DFT results

## Hf3 Rh1 S6(112̄0) surface [R3̄, #148], 6.1 Å film
hybrid DFT (HSE06) results
vacuum work function: 4.7 eV

## Ag2 Au3(110) surface [I4/mmm, #139], 6.1 Å film
r2SCAN+SOC results
vacuum work function: 4.8 eV

## Al1 Au3 Mn2(110) surface [P4mm, #99], 9.5 Å film
MS-PBEl results
vacuum work function: 4.5 eV

## Nb8 Rh1(110) surface [I4/mmm, #139], 6.8 Å film
TM results
vacuum work function: 4.7 eV

## Ag2 Al1(100) surface [P4/nmm, #129], 4.3 Å film
hybrid DFT (HSE06) results
vacuum work function: 4.3 eV

## Ti5Mo [P-1], (110) surface, 5.3 Å film
r2SCAN+SOC results
vacuum work function: 3.8 eV

## Ge3 Pt2 W1(110) surface [Pmc2₁, #26], 10.1 Å film
HSE12s results
vacuum work function: 4.8 eV

## SrSc4Zn5 [P4/mmm], (110) surface, 9.6 Å film
r2SCAN+SOC results
vacuum work function: 3.5 eV

## Fe2 Sc1 V1(110) surface [P4/mmm, #123], 6.2 Å film
WC results
remark: doubtful
vacuum work function: 3.6 eV

## In1 Pd2 Zn1(110) surface [Fm3̄m, #225], 11.1 Å film
r2SCAN+D3(BJ) results
vacuum work function: 4.6 eV

## TaW5Mo6 [Immm], (001) surface, 13.4 Å film
DFT (PBEsol) results
vacuum work function: 4.7 eV

## RhCo [P2/m], (001) surface, 6.3 Å film
DFT (PBEsol) results
vacuum work function: 5.1 eV